When the bond scission of adsorbed CH3CH2CH2CH that gives CH3CH2CH2C* and H* on rhodium (100) is calculated with optB88-vdW//rev-vdW-DF2 (remark: not checked against measurements), the reaction energy with each species adsorbed separately is -0.78 eV. When the etch step H(g) → H (on the site's neighbour Ge), with the surface's Ge-Ge parted (the first reaction of H• near the Ge-Ge back bond of (*Ge)3GeH) on Ge(111):H (1 H per top Ge) (cell area 1.25 nm²) is calculated with rev-vdW-DF2//r2SCAN+rVV10 (remark: not checked against measurements), the product energy minus the sum of the isolated reactant energies is -0.90 eV. When the reaction Al(dmap)(CH3)2* → Al(CH3)2* + dmap* on Al/Cu-terminated θ-CuAl2(101) (dmap: 1-dimethylamino-2-propoxide) is calculated with r2SCAN+rVV10//rev-vdW-DF2 (remark: this method puts whole depositions too far uphill), the reaction energy with each species adsorbed separately is 0.26 eV. When the decomposition CH3OH* → CH3* + OH* on MoSi2(110) (tetragonal, Mo/Si-terminated) is calculated with rev-vdW-DF2 (remark: not checked against measurements), the reaction energy with each species adsorbed separately is -0.75 eV. We ran optB88-vdW//rev-vdW-DF2 on the surface reaction NH3_ads → NH2_ads + H_ads on Mo(321) with 1.2 × 10¹⁴ cm⁻² of preadsorbed C6H6 (supercell area of 1.67 nm²) (remark: not checked against measurements) and found that its reaction energy with each species adsorbed separately is -1.42 eV. When the reaction N2H4(g) + CH3* → N2H3* + CH4(g) (exchange with a surface group; the molecule's H atom bonds to the surface group's C atom, and the rest of the molecule stays on the surface) at a surface In atom on H-passivated InN(0001), except at the reaction site (θ_H = 0.75 ML, neighbouring In site occupied by H, cell area 1.30 nm²) is calculated with r2SCAN+rVV10 (remark: not checked against measurements; its electronic state is in doubt), the reaction energy from separated reactants to separated products is -0.58 eV and the product desorption energy is 0.18 eV. We ran rev-vdW-DF2 on the splitting of the adsorbed acetylacetonate complex IrO(acac) into surface-bound Ir(acac) and O species on Ir(100) (acac: acetylacetonate) (remark: this method puts whole depositions too far uphill) and found that its reaction energy with each species adsorbed separately is -0.23 eV. When the reaction SiF* + H* → HF* + Si* on Si-terminated ZrSi2(021) (axes c < a < b) is calculated with r2SCAN+rVV10//rev-vdW-DF2 (remark: not checked against measurements), the reaction energy with each species adsorbed separately is 1.78 eV. We ran rev-vdW-DF2 on r2SCAN+rVV10 geometries on the reaction Mg-O + HCl → Mg-Cl + H-O of one molecule with one Mg-O bond in amorphous MgSiO3 network (for one 1.88 Å Mg–O bond giving a low product, where the attacked Mg has 4 O nearest neighbours and the leaving O has 1 Si and 2 Mg at 118° and 119° to the bond) (remark: the same calculation in r2SCAN+rVV10 missed its lab check on reaction energies; a learned potential made the glass; other bonds change too; the search is unsure in glasses with a metal; the molecule splits at another bond first; the attacked bond doesn't fully break) and found that its ΔE_rxn (vs. free molecule + empty glass, negative = favourable) is -1.65 eV. We ran rev-vdW-DF2 on the reaction CH3CHCH2* → CH2CHCH2* + H* on Si-terminated IrSi(011) (axes b < a < c) precovered with 15.3 Si per nm² (1.57 nm² cell) (remark: not checked against measurements; the surface itself rearranges; an adsorbed state may be short-lived; the layer is metastable) and found that its reaction energy with each species adsorbed separately is -0.02 eV. When CCC* → C2* + C* on Ni(111) is calculated with RPBE//rev-vdW-DF2 (remark: not checked against measurements), the reaction energy with each species adsorbed separately is 0.34 eV. When the reaction Ti(CH3)(NH3)Cp2* → Ti(NH3)Cp2* + CH3* on N/Ti-terminated TiN(100) is calculated with rev-vdW-DF2 (remark: this method puts whole depositions too far uphill), the reaction energy with each species adsorbed separately is -0.06 eV. When the etch step HF(g) → F (on 1 Zr) + H (on 1 O), with the surface's Zr-O formed, and Zr-O parted (HF splitting its H-F bond, starting over Zr and O) on bare monoclinic ZrO2(001) (1.07 nm² cell) is calculated with HSE06-D3(BJ)//r2SCAN+rVV10 (remark: not checked against measurements; the surface is metastable, as it has a lower form), the product energy minus the sum of the isolated reactant energies is -3.05 eV. We ran rev-vdW-DF2//r2SCAN+rVV10 on the reaction O-Ru(C5H5)* + O3 → O-Ru(C5H5O3)* (oxidant's insertion; following O-H* + RuCp2 → O-Ru(C5H5)* + CpH; the grafted Ru is bonded to one O and one OH of the surface) on hydroxylated α-cristobalite SiO2(101) with 4.9 single silanols per nm² (1.63 nm² supercell) (remark: not checked against measurements) and found that its reaction energy with the separated reactants as the zero of energy, to the product is -0.85 eV. When the reaction Ge-O + CH3OH → Ge-OCH3 + H-O of one molecule with one Ge-O bond in amorphous GeO2 network (for one representative 1.76 Å Ge–O bond, attacked Ge coordinated by 4 O, leaving O by 2 Ge, Ge–O–Ge angle 126°) is calculated with PBE0-D3(BJ) on r2SCAN+rVV10 geometries (remark: the same calculation in r2SCAN+rVV10 missed its lab check on reaction energies; a learned potential made the glass; the attacked bond doesn't fully break), the ΔE_rxn (vs. free molecule + empty glass, negative = favourable) is 0.49 eV. When the reaction Si-C + H2 → Si-H + H-C of one molecule with one Si-C bond in Si46N32C26H28 model of a-SiCN:H at 21 at% H (single site chosen for a low-energy transition state: bond length 2.09 Å, Si under attack with 2 N and 2 C neighbors, departing C with 1 H and 3 Si neighbors and angles to the bond of 101°, 111° and 129°) is calculated with r2SCAN on r2SCAN+rVV10 geometries (remark: the same calculation in r2SCAN+rVV10 missed its lab check on reaction energies; the glass is a bond-switching model; this glass's gap and easiest reactions may be those of defects), the ΔE_rxn (vs. free molecule + empty glass, negative = favourable) is -0.48 eV. When C2H4(ads) → 2 CH2(ads) on NiAl(100) with Al termination is calculated with RPBE//rev-vdW-DF2 (remark: not checked against measurements), the reaction energy with each species adsorbed separately is -0.38 eV. When the reaction Al(CH3CH(CH2)CH3)F2* → Al(CH3CH(CH2)CH3)F* + F* on Al-terminated D023-ZrAl3(110) is calculated with optB88-vdW//rev-vdW-DF2 (remark: this method puts whole depositions too far uphill), the reaction energy with each species adsorbed separately is 0.27 eV. We ran rev-vdW-DF2 on r2SCAN+rVV10 geometries on the reaction P-O + CH3OH → P-OCH3 + H-O of one molecule with one P-O bond in borophosphosilicate glass with three B and two P to 14 Si (modelled as Si28B6P4O75) (at one 1.57 Å bond picked as typical, with the attacked P bonded to 4 O, and the leaving O to 1 P and 1 Si at an angle of 123° to the bond) (remark: the same calculation in r2SCAN+rVV10 missed its lab check on reaction energies; the glass is a bond-switching model) and found that its ΔE_rxn (vs. free molecule + empty glass, negative = favourable) is 0.02 eV. We ran ωB97M-V//r2SCAN+rVV10 on the reaction H2O(g) → OH* + H* (dissociative adsorption; OH goes to the Al atom and H to the N atom) at two top atoms that face each other across a trough (bare Al and bare N) on AlN(10-10) surface without adsorbates (1.23 nm² supercell) (remark: not checked against measurements) and found that its reaction energy with the separated reactants as the zero of energy, to the product is -2.82 eV. We ran rev-vdW-DF2//r2SCAN+rVV10 on the reaction O-H* + O-SiH2I* → (O)2SiH2* + HI (later ligand exchange; following O-H* + SiH2I2 → O-SiH2I* + HI; the grafted Si is bonded to one O of the surface) on amorphous InGaZnO4 with 6.9 OH/nm² (1.16 nm² supercell) (remark: not checked against measurements; one patch of a glass that a learned potential made) and found that its net reaction energy to the desorbed, separated products is 0.34 eV, its ΔE(ads. products), pre-desorption reaction energy is -0.04 eV and its product desorption energy is 0.38 eV. We ran RPBE//r2SCAN+rVV10 on the reaction PH3(g) → PH2* + H* (dissociative adsorption) at the two atoms of one dimer (bare As and bare As) on c(4×4)β reconstruction of clean AlAs(001) (dimer in the middle of its block, 1.28 nm² surface cell) (remark: not checked against measurements; other bonds change too) and found that its E_rxn of the product vs. separated reactants is 1.50 eV. When the reaction Si-N + H2 → Si-H + H-N of one molecule with one Si-N bond in amorphous Hf2Si2O5N2 network (at one 1.74 Å bond picked as typical, with the attacked Si bonded to 1 O and 3 N, and the leaving N to 2 Si and 1 Hf at angles of 91° and 138° to the bond) is calculated with r2SCAN on r2SCAN+rVV10 geometries (remark: the same calculation in r2SCAN+rVV10 missed its lab check on reaction energies; a learned potential made the glass; the search is unsure in glasses with a metal; the attacked bond doesn't fully break), the ΔE_rxn (vs. free molecule + empty glass, negative = favourable) is 1.27 eV. When the elementary step SiH3CH3* → CH3* + SiH3* on CoSi2(110) with mixed Co/Si termination is calculated with RPBE//rev-vdW-DF2 (remark: not checked against measurements), the reaction energy with each species adsorbed separately is -0.51 eV.